Computed values

an O vacancy near the interface of amorphous SiO2 on amorphous InGaZnO4, 0.8 Å into the amorphous InGaZnO4 from interface 1 | r2SCAN (remark: one site in one model; one charge is only metastable; includes a wider rearrangement of the stack; an unsure charge correction; a lower structure may be missing; the same calculation in HSE06 missed its lab check) | E(+2/+1) − E_V, with E_V of amorphous InGaZnO₄ 2.77 eV